| compound | system | method | remark | result |
|---|---|---|---|---|
| a free-standing (110) film of 4 cation layers cut from tetragonal (P42/nmc) ZrO2 | indexed on a 3.6 × 3.6 × 5.2 Å cell, with 2 × (O replaced by 2 F) on each face per 26 Å² cell | HSE06 on r2SCAN+rVV10 geometries | not checked against measurements; the film left that phase as it relaxed, and what it became depends on the search; the bare film was held to its symmetry | substitution energy per O replaced with 2 F, relative to the clean slab, with HF as reactant and H$_2$O as by-product (negative if exothermic) -2.939 eV |
| a free-standing (001) film of 4 cation layers cut from tetragonal (P42/nmc) HfO2 | indexed on a 3.6 × 3.6 × 5.2 Å cell, with 2 H2O taken up on each face per 25 Å² cell | LDA on r2SCAN+rVV10 geometries | the same calculation in r2SCAN+rVV10 missed its lab check; the film left that phase as it relaxed, and what it became depends on the search | mean H$_2$O uptake energy per molecule, relative to the adsorbate-free film (negative if downhill) -1.868 eV |
| a free-standing (101) film of 8 cation layers cut from polar orthorhombic (Pca21) Hf0.5Zr0.5O2 | polar axis c, Hf and Zr in alternate planes, with 4 H2O taken up on each face per 37 Å² cell | PBEsol on r2SCAN+rVV10 geometries | the same calculation in r2SCAN+rVV10 missed its lab check; includes the effect of the field from its faces' net charge; it may have no barrier to the lower form; only metastable | mean H$_2$O uptake energy per molecule, relative to the adsorbate-free film (negative if downhill) -1.299 eV |